[r²SCAN50] C24H20Si (P-421c), +1% biaxial strain in the (110) plane: calculated direct gap E_g,dir = 7.687 eV
[PET-OMat-S (machine-learned potential)] Ir7W (Fm-3m) (remark: without LO-TO splitting): top zone-centre optical mode = 192 1/cm